DFT results

Ba2ScVO6 (space group R-3m) / r2SCAN+rVV10 / density: 5.68 g/cm³ / energy above competing phases: 121 meV/atom / cohesive energy: 6.31 eV/atom
Y2Co3Si8 (space group I4mm) / r²SCAN / formation energy: -0.52 eV/atom
RbZnP3O9 (space group R3) / r²SCAN / density: 2.97 g/cm³ / energy above competing phases: -11 meV/atom / cohesive energy: 5.02 eV/atom
YCo3OsB4 (space group Pc) / r²SCAN / net magnetic moment: 0.21 μB/atom
Ca4Cd2AsP3 (space group Cm) / r²SCAN / net magnetic moment: 0.00 μB/atom
RbTlO2 (space group R-3m) / r²SCAN / calculated band gap: 1.28 eV
KCr2H5 (space group Imm2) / r²SCAN / formation energy: 0.18 eV/atom
SiS2 (space group R3) / HSE06+D3 / calculated least direct gap: 4.16 eV / density: 2.21 g/cm³ / energy above competing phases: 46 meV/atom; vs expt.: SiS2 (orthorhombic, Ibam): density 2.02 g/cm³
aragonite CaCO3 / HSE06 / calculated least direct gap: 6.27 eV / density: 2.91 g/cm³ / energy above competing phases: 21 meV/atom; vs expt.: density 2.93 g/cm³ (aragonite, mineral specific gravity)
RhNbO4 (space group Cmmm) / r²SCAN / density: 6.45 g/cm³ / cohesive energy: 5.90 eV/atom
Hg4AsSeBr (space group R3m) / r2SCAN+rVV10 / density: 8.03 g/cm³ / energy above competing phases: 62 meV/atom / cohesive energy: 1.63 eV/atom
Rb3SbSe2F4 (space group C2) / HSE06 / calculated band gap: 2.65 eV